Within r2SCAN+rVV10, the (331) surface of ThAu2In [Fm-3m] (remark: perhaps lowered by a distortion) is found to have a surface energy of 1.3 J m-2.